Computed values

| crystal | symmetry | case | theory | remark | result |
|---|---|---|---|---|---|
| ScHfRhZn | F-43m | neutral Hf-on-Zn antisite, 32-atom cell, from the pure elements | PBEsol | - | formation energy 1.51 eV |
| IrAl3(001) surface | No. 63 | d_slab = 16.9 Å | PBEsol | - | electronic DOS in a window of about ±0.2 eV centered on the Fermi energy 0.319 states/eV per atom |
| Zr2NbSnS6Te2 | No. 8 | - | rev-vdW-DF2 | - | formation enthalpy -1.04 eV per atom |
| Cs2LiCrBr6 | No. 164 | - | HSE12s | - | calculated electronic band gap 3.14 eV |
| KNaTl2Br4 | P2/m | - | r2SCAN | - | a 7.891 angstrom; lattice parameter b 4.547 angstrom; lattice parameter c 8.069 angstrom |
| KMnSbI6(11-20) surface | No. 149 | d_slab = 15.1 Å | HISS | - | calculated electronic band gap 3.40 eV |
| RuRh3(0001) surface | No. 194 | d_slab = 8.6 Å | PBEsol | - | electronic DOS in a window of about ±0.2 eV centered on the Fermi energy 1.480 states/eV per atom |
| SrPdRuGe2(100) surface | No. 119 | d_slab = 8.4 Å | r²SCAN+SOC | doubtful: it includes the strain energy of another functional's geometry | surface energy per unit area 1.29 J m⁻² |
| HfZrIr6 | P4/mmm | W substituting for Zr, 1 in 4 | r2SCAN | - | electronic DOS in a window of about ±0.4 eV centered on the Fermi energy 0.602 states/eV per atom |
| TaMoRuRh5 | No. 38 | - | LDA | doubtful: it includes the strain energy of another functional's geometry | formation enthalpy -0.39 eV per atom |
| Cu4PtAg4 | No. 139 | - | PBEsol | - | electronic DOS in a window of about ±0.4 eV centered on the Fermi energy 0.285 states/eV per atom |
| CuInHfO4 | No. 26 | Ti_Hf, 1 of 4 replaced | PBEsol | - | electronic DOS in a window of about ±0.4 eV centered on the Fermi energy 0.188 states/eV per atom; spin polarization ratio near the Fermi energy -8.87 %; net spin magnetic moment per cell 0.293 μB; maximum spin magnetic moment on a single atom 0.108 μB |
| LaAu2GaSn(100) surface | No. 129 | d_slab = 6.8 Å | optB88-vdW | - | electronic DOS in a window of about ±0.2 eV centered on the Fermi energy 0.684 states/eV per atom |
| A-site-ordered perovskite LaFe4Cu3O12 | - | neutral Cu_Fe, 40-atom supercell, referenced to the pure elements | r2SCAN | doubtful: the cells may differ in a second way, such as a distortion that only some of them made, so their differences needn't come from the stated change | formation energy 2.34 eV |
| Ag8In | No. 139 | - | vdW-DF2 | - | electronic DOS in a window of about ±0.2 eV centered on the Fermi energy 0.265 states/eV per atom |
| La2BiS | No. 166 | - | r²SCAN+SOC | - | calculated electronic band gap 0.00 eV |
| Y2CrMnO6(010) surface | No. 14 | d_slab = 5.6 Å | HSEsol | not the ground state | maximum spin magnetic moment on a single atom 3.337 μB |
| V5Ru6Zn(010) surface | No. 65 | d_slab = 18.9 Å | PBEsol | - | surface energy per unit area 2.97 J m⁻² |
| La3Pd6Zn2Al | - | slab model of the (10-10) surface, approximately 10 Å thick, indexed in the ordered unit cell, with Ce on the outermost La sites | PBEsol | - | magnetization M 0.08 μ_B/atom |
| BaPbHfNbO6 | No. 216 | - | MACE-MPA-0 (machine-learned potential) | doubtful: the cell and its end members may not have kept one structure | ΔE_mix vs. Fm-3m Ba2HfNbO6 and Fm-3m Pb2HfNbO6 0.350 meV per atom |
| Ru2PtNiAl4 | No. 123 | - | PBEsol | - | volume per atom 13.1 Å³/atom |
| MgZn2Te3 | C2221 | - | HISS | - | calculated electronic band gap 2.81 eV |
| Ag2CdP2S6 | No. 15 | two-dimensional crystal, layer count 1 | HSE06+D3 | doubtful | orientationally averaged effective hole mass (harmonic average) 0.533 mₑ |
| ordered In0.1Al0.9Sb | No. 1 | - | r2SCAN | - | calculated widest gap in the density of states around E_F 1.396 eV; calculated E_LUMO − E_HOMO 1.396 eV |